Calculated properties

r2SCAN+rVV10 gives beta-beryllium iodide (300 K) a phonon frequency at 50% of cumulative κ_lat (grain size 100 nm) of 24 cm-1 and a phonon frequency at 90% of cumulative κ_lat (grain size 100 nm) of 88 cm-1.